Simulation summary

pyrite-type magnesium ditelluride by r²SCAN+rVV10 => hole effective mass in the heaviest direction 0.57 m0, energy separation between the highest and second-highest valence bands at the VBM k-point 0.18 eV, minimum energy separation to the next conduction band for states near the CBM 0.90 eV, minimum splitting between the top two valence bands near the VBM 0.00 eV
BaHfSe₃ (space group No. 62) by r²SCAN+rVV10 => hole effective mass in the heaviest direction 0.65 m0, energy separation between the highest and second-highest valence bands at the VBM k-point 0.01 eV, minimum energy separation to the next conduction band for states near the CBM 0.03 eV, minimum splitting between the top two valence bands near the VBM 0.00 eV, energy separation between the CBM and the opposite-spin conduction band edge 0.00 eV, magnitude of the exchange splitting of the valence band edge 0.00 eV
Ag₄I₃Br (space group No. 221) by r²SCAN+rVV10 => hole effective mass in the heaviest direction 0.49 m0, energy separation between the highest and second-highest valence bands at the VBM k-point 0.00 eV, minimum energy separation to the next conduction band for states near the CBM 0.48 eV, minimum splitting between the top two valence bands near the VBM 0.00 eV, maximum electron or hole effective mass over all directions 0.49 m0, larger of the electron and hole density-of-states effective masses 1.51 m0
TlHS (space group Cmc21) by DFT (r2SCAN) => hole effective mass in the heaviest direction 1.62 m0, valence-band DOS effective mass 0.97 m0, energy separation between the highest and second-highest valence bands at the VBM k-point 0.23 eV, minimum splitting between the top two valence bands near the VBM 0.00 eV
NbSe2Cl2 (space group C2/m) by DFT (r2SCAN) => hole effective mass in the heaviest direction 6.04 m0, energy separation between the highest and second-highest valence bands at the VBM k-point 1.17 eV, minimum energy separation to the next conduction band for states near the CBM 1.03 eV, minimum splitting between the top two valence bands near the VBM 0.96 eV, r2SCAN hole effective mass averaged in the layer plane 2.55 m0
bismuth oxysulfide (space group No. 58) by r²SCAN+rVV10 => hole effective mass in the heaviest direction 19.62 m0, energy separation between the highest and second-highest valence bands at the VBM k-point 0.04 eV, minimum energy separation to the next conduction band for states near the CBM 0.62 eV, minimum splitting between the top two valence bands near the VBM 0.00 eV, average effective mass of the heavier carrier 1.04 m0
CdSb₂O₆ (space group No. 162) by DFT-PBE => hole effective mass in the heaviest direction 15.62 m0, valence-band DOS effective mass 11.79 m0, energy separation between the highest and second-highest valence bands at the VBM k-point 0.41 eV, minimum splitting between the top two valence bands near the VBM 0.10 eV
sodium peroxide (space group No. 189) by DFT (r2SCAN) => hole effective mass in the heaviest direction 5.17 m0, energy separation between the highest and second-highest valence bands at the VBM k-point 0.00 eV, minimum energy separation to the next conduction band for states near the CBM 0.57 eV, minimum splitting between the top two valence bands near the VBM 0.00 eV, energy separation between the CBM and the opposite-spin conduction band edge 0.00 eV, magnitude of the exchange splitting of the valence band edge 0.00 eV
Cs2InCrI6 (space group Fm-3m) by DFT (r2SCAN) => hole effective mass in the heaviest direction 0.55 m0, valence-band DOS effective mass 0.53 m0, energy separation between the highest and second-highest valence bands at the VBM k-point 0.79 eV, minimum splitting between the top two valence bands near the VBM 0.67 eV
Sr₂YSbO₆ (space group No. 148) by DFT (r2SCAN) => hole effective mass in the heaviest direction 3.57 m0, energy separation between the highest and second-highest valence bands at the VBM k-point 0.69 eV, minimum energy separation to the next conduction band for states near the CBM 1.45 eV, minimum splitting between the top two valence bands near the VBM 0.12 eV
zinc telluride by r²SCAN+rVV10 => hole effective mass in the heaviest direction 0.49 m0, energy separation between the highest and second-highest valence bands at the VBM k-point 0.00 eV, minimum energy separation to the next conduction band for states near the CBM 2.78 eV, minimum splitting between the top two valence bands near the VBM 0.00 eV [measured: hole mass 0.65 m_e (298 K)]
Cs2CuPdI5 (space group Pmm2) by r²SCAN+rVV10 => hole effective mass in the heaviest direction 2.83 m0, energy separation between the highest and second-highest valence bands at the VBM k-point 0.37 eV, minimum energy separation to the next conduction band for states near the CBM 3.03 eV, minimum splitting between the top two valence bands near the VBM 0.02 eV, maximum electron or hole effective mass over all directions 2.83 m0, larger of the electron and hole density-of-states effective masses 2.43 m0
CdCl2-type cadmium(II) bromide (space group No. 166) by r²SCAN+rVV10 => hole effective mass in the heaviest direction 1.893 m0, energy separation between the highest and second-highest valence bands at the VBM k-point 0.81 eV, average in-plane hole effective mass 1.89 m0
butter of antimony (space group No. 62) by r²SCAN+D3 => hole effective mass in the heaviest direction 2.914 m0, energy separation between the highest and second-highest valence bands at the VBM k-point 0.02 eV, average effective mass m* of the heavier charge carrier relative to that of the lighter one 1.96, average effective mass of the heavier carrier 2.49 m0
In₃AlAs₂Te₃ (space group No. 8) by a calculation of effective masses (r²SCAN on HSE06's structure, without spin-orbit coupling) (remark: or more) => hole effective mass in the heaviest direction 50 m0
SrPbTi₂O₆ (space group No. 107) by DFT (r2SCAN) => hole effective mass in the heaviest direction 6.088 m0, energy separation between the highest and second-highest valence bands at the VBM k-point 0.99 eV
Tl₂TiO₃ (space group No. 63) by DFT (r2SCAN) => hole effective mass in the heaviest direction 2.03 m0, energy separation between the highest and second-highest valence bands at the VBM k-point 0.31 eV, minimum energy separation to the next conduction band for states near the CBM 0.05 eV, minimum splitting between the top two valence bands near the VBM 0.11 eV
SrMg₂N₂ (space group No. 164) by r²SCAN+rVV10 => hole effective mass in the heaviest direction 1.27 m0, energy separation between the highest and second-highest valence bands at the VBM k-point 0.02 eV, minimum energy separation to the next conduction band for states near the CBM 2.13 eV, minimum splitting between the top two valence bands near the VBM 0.00 eV, energy separation between the CBM and the opposite-spin conduction band edge 0.00 eV, magnitude of the exchange splitting of the valence band edge 0.00 eV
TlCuZrS₃ (space group No. 63) by DFT (r2SCAN) (remark: or more) => hole effective mass in the heaviest direction 50 m0
MgSn(BO₃)₂ (space group No. 148) by DFT (r2SCAN) => hole effective mass in the heaviest direction 12.06 m0, energy separation between the highest and second-highest valence bands at the VBM k-point 0.19 eV, minimum energy separation to the next conduction band for states near the CBM 2.70 eV, minimum splitting between the top two valence bands near the VBM 0.00 eV, energy separation between the CBM and the opposite-spin conduction band edge 0.00 eV, magnitude of the exchange splitting of the valence band edge 0.00 eV
BaMnAsF (space group No. 129) by r²SCAN+rVV10 (remark: or more) => hole effective mass in the heaviest direction 50 m0
monoclinic zinc diarsenide by r²SCAN+rVV10 => hole effective mass in the heaviest direction 6.85 m0, energy separation between the highest and second-highest valence bands at the VBM k-point 0.47 eV, minimum energy separation to the next conduction band for states near the CBM 0.38 eV, minimum splitting between the top two valence bands near the VBM 0.00 eV, energy separation between the CBM and the opposite-spin conduction band edge 0.00 eV, magnitude of the exchange splitting of the valence band edge 0.00 eV [measured: hole mass 2.45 m_e (monoclinic)]
GaTeI (space group Pnnm) by r²SCAN+rVV10 => hole effective mass in the heaviest direction 39.18 m0, energy separation between the highest and second-highest valence bands at the VBM k-point 0.01 eV, minimum energy separation to the next conduction band for states near the CBM 0.00 eV, minimum splitting between the top two valence bands near the VBM 0.00 eV
Ag₂BeGeTe₄ (space group No. 82) by r²SCAN+rVV10 => hole effective mass in the heaviest direction 0.52 m0, energy separation between the highest and second-highest valence bands at the VBM k-point 0.19 eV, minimum energy separation to the next conduction band for states near the CBM 1.92 eV, minimum splitting between the top two valence bands near the VBM 0.11 eV, maximum electron or hole effective mass over all directions 0.52 m0